Computed values

## VSSe [P3m1]
AM05 results
magnetization M: 0.2 μB/atom

## intermetallic Fe3PtNi2 [P3m1]
r2SCAN results
magnetization M: 1.7 μB/atom

## Nd2PSb [P4/mmm]
HSE06+SOC results
remark: not the ground state
magnetization M: 1.5 μB/atom

## MnCo2Pb [Fm-3m]
r2SCAN results
magnetization M: 1.4 μB/atom

## Cl2MnO2Pb2 [I4/mmm]
HSE06 results
magnetization M: 0.7 μB/atom

## manganese iron selenide MnFeSe2 [P-4m2]
rVV10 results
magnetization M: 0.8 μB/atom

## manganese platinum fluoride MnPtF6 [R-3], under uniaxial strain of +3% in the [11-20] direction, other dimensions fixed
HSE06 results
magnetization M: 0.0 μB/atom

## intermetallic Co8RhPt [P4/m]
PBEsol+SOC results
magnetization M: 1.5 μB/atom

## corundum-type manganese(III) oxide
LAK results
magnetization M: 1.6 μB/atom

## titanium bismuth sulfide TiBiS2 [P-6m2]
rSCAN results
magnetization M: 0.2 μB/atom

## Ba2HfMnO6 [Fm-3m]
PBEsol results
remark: not the ground state
magnetization M: 0.3 μB/atom

## Ag2FeInO4 [C2/m]
LDA results
magnetization M: 0.0 μB/atom

## intermetallic ZrNi2In [Fm-3m], at the lattice parameters of TiNi2In
TM results
magnetization M: 0.0 μB/atom

## intermetallic SrMgMnPt2 [I-4m2]
HSE06 results
remark: not the ground state
magnetization M: 0.9 μB/atom

## Mn3S2Te2Zn [R3m]
LDA results
remark: not the ground state
magnetization M: 1.9 μB/atom

## Mn4Rh4Bi3Sb [P-43m]
mBEEF results
magnetization M: 1.3 μB/atom

## intermetallic Co3CuAl2 [P4mm], ε_biax = -3% in the (001) plane
LDA results
magnetization M: 0.4 μB/atom

## AgEuFSe [P4/nmm], +2% [110] uniaxial strain
SOGGA results
magnetization M: 1.7 μB/atom

## ilmenite-type MnNiO3 [R-3]
HSE06 results
magnetization M: 0.2 μB/atom
experiment: saturation moment per atom = 0.14 μB (ilmenite, approximate, per formula unit)

## Cs2CuF6K double perovskite
r2SCAN results
magnetization M: 0.2 μB/atom

## MnFe2Co3 [P4/mmm], -2.4% biaxial strain in the (110) plane
r2SCAN results
magnetization M: 2.3 μB/atom

## intermetallic MoFe8 [I4/mmm], at the lattice parameters of MoCr8
PBEsol results
remark: doubtful
magnetization M: 1.8 μB/atom

## Heusler MnPd2Ge [Fm-3m]
HSE06 results
magnetization M: 1.1 μB/atom
experiment: saturation moment per atom = 0.8 μB

## ordered MgVI0.5Br3.5 [Cm]
r2SCAN+D3(BJ) results
remark: not the ground state
magnetization M: 0.5 μB/atom